Calculated properties

compound; system; functional; remark; Rh 3d5/2 XPS peak position on a Fermi-referenced binding-energy scale calibrated with one measured line [eV]; Rh 3d5/2 binding energy shift relative to the substrate peak [eV]
adsorbate-free Rh(111); "surface Rh atom (bonded to H and 9 Rh; level with the adsorbate-free surface's top heavy atom; one of 3 alike) beside the adsorbed product of the step N2H4 → NHNH2* + H* (N2H4 dissociates at a bond to H), adsorbed at an areal density of 1.01/nm²"; RPBE ΔSCF on r²SCAN+rVV10 geometries; the product may have lower forms; 306.82; -0.40